Formula & Space group & System & Functional & Remark & Result \\
\hline
α-cristobalite SiO2(101) with 4.9 single silanols per nm² & - & band of the Si-O stretch of OH bonded to Si (mixed with the motion of the slab's own bonds; bend of OH bonded to Si; one mode per cell) at the reacting site before the step O-Hf(C5H5)(NMe2)(OH)* + H2O → O-Hf(C5H5)(OH)2* + HNMe2 (earlier: HfCp(NMe2)3 binds at O-H and loses NMe2 as HNMe2, then H2O replaces the grafted group's NMe2 with OH, releasing HNMe2), 1.6 nm² cell & rev-vdW-DF2 & such values missed their lab check in r2SCAN+rVV10 & harmonic frequency ω 919 1/cm \\
(2×2)-O/Ir(111), 0.25 ML in fcc hollow sites & - & band of the symmetric Ru-C stretch of CH bonded to two C and Ru (one mode per cell) at the reacting site after the step RuCp2 → Ru(C5H5)* + C5H5*, lateral cell size 1.0 nm² & rev-vdW-DF2 & such values missed their lab check in r2SCAN+rVV10; the product may have lower forms & harmonic frequency ω 337 1/cm \\
MgO & Fm-3m & B on Mg's site next to Sc on Mg's site, charge +1, Cs symmetry, local vibrational mode: the highest of 3 & RPBE at r²SCAN's lattice & its lab check passed, but had no case like this & harmonic frequency ω 728 1/cm \\
bare ruthenium (0001) substrate & - & band of the symmetric Ru-C stretch of CH3 bonded to three Ru (one mode per cell) at the reacting site after the step InMe3 → InMe2* + Me*, lateral cell size 1.0 nm² & rev-vdW-DF2 & such values missed their lab check in r2SCAN+rVV10; the product may have lower forms & harmonic frequency ω 381 1/cm \\
NH$_2$/NH-terminated β-Si$_3$N$_4$(0001) (6.0 NH$_2$ nm⁻², 6.0 NH nm⁻²) & - & band of the bend of CH bonded to two C and Ru (mixed with the C-C stretch of CH bonded to two C and Ru; the 2nd highest in wavenumber of 4 such; 2 modes per cell) at the reacting site after the step N-H* + RuCp2 → N-Ru(C5H5)* + CpH, lateral cell size 1.5 nm² & r²SCAN+rVV10 & such values missed their lab check in r2SCAN+rVV10; the product may have lower forms & intensity-weighted average harmonic wavenumber 1063 1/cm \\
pristine GaN(10$\bar{1}$0) & - & band of the antisymmetric C-H stretch of CH3 bonded to Si (the 2nd highest in wavenumber of 3 such; 2 modes per cell) at the reacting site after the step SiMe3(NMe2) → SiMe3* + NMe2*, lateral cell size 1.0 nm² & r²SCAN+rVV10 & the product may have lower forms & intensity-weighted average harmonic wavenumber 3093 1/cm; Morse-estimated fundamental ν$_{01}$ 2964 1/cm; ν̃_harm with H replaced by ²H 2286 1/cm \\
clean Si$_{0.25}$Ge$_{0.75}$(001) with the 2×1 reconstruction & - & band of the scissor of SiH2 bonded to C and Si (one mode per cell) at the reacting site after the step SiH3CH3(g) → SiH2CH3* + H* (at the two atoms of one dimer (bare Si and bare Si)), lateral cell size 2.5 nm² & DFT-PBEsol & the product may have lower forms & harmonic frequency ω 884 1/cm \\
α-Al$_2$O$_3$(0001) surface without adsorbates & - & band of the symmetric Si-C stretch of CH3 bonded to Si (mixed with the Al-O stretch of O bonded to three Al and Si; one mode per cell) at the reacting site after the step SiMe3Cl → SiMe3* + Cl*, lateral cell size 1.4 nm² & rev-vdW-DF2 & such values missed their lab check in r2SCAN+rVV10; other bonds also changed, which the equation doesn't show; the product may have lower forms; less sure, as it couples to atoms that were held & harmonic frequency ω 622 1/cm \\
AlN (aluminum nitride) & - & H in an interstitial position paired with N-site C (H$_\text{i}$–C$_\text{N}$), charge +4, C1 symmetry, local vibrational mode: the 3rd highest of 4, a bend or wag of H across its bond to C & PBEsol at r²SCAN's lattice & the structure may be metastable in r2SCAN & harmonic frequency ω 1115 1/cm \\
zinc-blende GaP & F-43m & N on P's site next to O on P's site, charge 0, Cs symmetry, local vibrational mode: the highest of 5 & HSE06 at r²SCAN's lattice & - & harmonic frequency calculated in the 64-atom host supercell with one k-point 514 1/cm \\
uncovered amorphous InGaZnO$_4$ & - & band of the antisymmetric C-H stretch of CH3 bonded to Ga (2 modes per cell) at the reacting site after the step AlMe2* → AlMe* + Me* (earlier: AlMe3 monomer dissociates at its bond to Me), lateral cell size 1.2 nm² & rev-vdW-DF2 & such values missed their lab check in r2SCAN+rVV10; one small patch, and a learned potential made the glass; the product may have lower forms & intensity-weighted average harmonic wavenumber 3042 1/cm \\
bare Mo(110) & - & band of the rock of CH3 bonded to N (the 2nd highest in wavenumber of 4 such; one mode per cell) at the reacting site after the step SiMe3(NMe2) → SiMe3* + NMe2*, 1.1 nm² cell & r²SCAN+rVV10 & such values missed their lab check in r2SCAN+rVV10; the product may have lower forms & harmonic frequency ω 1123 1/cm; ν̃_harm with H replaced by ²H 913 1/cm \\
hydroxylated ($\bar{1}$11) face of monoclinic-phase HfO$_2$ with singly coordinated OH at 2.3 nm⁻² and bridging OH at 2.3 nm⁻² & - & band of the antisymmetric deformation of CH3 bonded to S (2 modes per cell) at the reacting site after the step OH* + MeSO3H → O3SMe* + H2O, lateral cell size 1.3 nm² & r²SCAN+rVV10 & such values missed their lab check in r2SCAN+rVV10; the product may have lower forms & intensity-weighted average harmonic wavenumber 1445 1/cm; ν̃_harm with H replaced by ²H 1040 1/cm \\
ZnO (zinc(II) oxide) & - & Zn-site Na paired with Zn-site Ga (NaZn–GaZn), charge 0, C1 symmetry, local vibrational mode: the 2nd highest of 3 found about its light atoms, mostly of atoms other than the defect's Na & HSE06 at r²SCAN's lattice & its lab check passed, but had no case like this; the defect has a further local mode, which wasn't calculated; may lie within the host's longitudinal optical band & harmonic frequency ω 609 1/cm \\
cubic yttria & Ia$\bar{3}$ & Y monovacancy paired with O-site N (VY–NO), charge +2, C1 symmetry, local vibrational mode: the 3rd highest of 3 & PBEsol at r²SCAN's lattice & its lab check passed, but had no case like this & harmonic frequency ω 781 1/cm \\
Ge (germanium) & - & Ge vacancy paired with a substitutional P dopant (VGe–PGe), at the measured lattice, charge -3, C3v symmetry, local vibrational mode: the only one, 2-fold degenerate & DFT-PBEsol & - & harmonic frequency calculated in the 64-atom host supercell with one k-point 326 1/cm \\
Si(100)-(2×1) surface made up of H–Si–Si–NH$_2$ dimers with all NH$_2$ groups on one side of the row & - & band of the wag of NH2 bonded to Si (2 modes per cell) at the reacting site after the step N-H* + HfCl4 → N-HfCl3* + HCl, lateral cell size 1.2 nm² & rev-vdW-DF2 & the product may have lower forms & intensity-weighted average harmonic wavenumber 490 1/cm \\
ZrSiO$_4$ (zirconium orthosilicate) & I4$_1$/amd & H in an interstitial position (H$_\text{i}$), charge +1, C1 symmetry, local vibrational mode: the 3rd highest of 4, a bend or wag of H across its bond to O, in a phonon gap & DFT-r2SCAN & its lab check passed, but had no case like this & harmonic frequency ω 813 1/cm; ¹⁸O-labelled mode wavenumber in the harmonic approximation (label replacing one ¹⁶O at 1.00 Å from the H of the defect) 809 1/cm \\
α-quartz germania & P3$_1$21 & O monovacancy paired with Ge-site P (VO–PGe), charge -1, C1 symmetry, local vibrational mode: the highest of 7, mainly a stretch of O-P & DFT-r2SCAN & its lab check passed, but had no case like this & harmonic frequency ω 1220 1/cm; ¹⁸O-labelled mode wavenumber in the harmonic approximation (label replacing one ¹⁶O at 1.48 Å from the P of the defect) 1183 1/cm \\
O-capped TiN(111), 1 ML O at next-layer N sites, H on one O in three & - & band of the skeletal bend at Ti bonded to three N and three O (mixed with the motion of the slab's own bonds; 4 modes per cell), lateral cell size 0.9 nm² & r²SCAN+rVV10 & such values missed their lab check in r2SCAN+rVV10; an idealized termination; less sure, as it couples to atoms that were held & intensity-weighted average harmonic wavenumber 314 1/cm; ν̃_harm with H replaced by ²H 313 1/cm \\
zinc-blende GaAs & F-43m & Si on As's site next to a vacancy of As, charge +2, Cs symmetry, local vibrational mode: the 3rd highest of 3, mainly a stretch of Ga-Si & RPBE at r²SCAN's lattice & - & harmonic frequency calculated in the 64-atom host supercell with one k-point 347 1/cm \\
monoclinic zirconium dioxide & P2$_1$/c & O-site N paired with O-site N (NO–NO), charge +1, at a 3-fold site of O, C1 symmetry, local vibrational mode: the only one, mainly a stretch of N-N & PBEsol at r²SCAN's lattice & its lab check passed, but had no case like this & harmonic frequency ω 1168 1/cm \\
InP (indium(III) phosphide) & - & H in an interstitial position paired with P-site Se (H$_\text{i}$–Se$_\text{P}$), charge 0, C3v symmetry, local vibrational mode: the highest of 2 found about its light atoms, mainly a stretch of In-H & HSE06 at r²SCAN's lattice & rough, as the stretch pulls hard on its neighbours & harmonic frequency calculated in the 64-atom host supercell with one k-point 1333 1/cm \\
bromellite (beryllia) & - & H in an interstitial position paired with an O monovacancy (H$_\text{i}$–V$_\text{O}$), charge +1, C3v symmetry, local vibrational mode: the 2nd highest of 2 & DFT-r2SCAN & the H fills the vacancy; may lie within the host's longitudinal optical band & harmonic frequency ω 1121 1/cm \\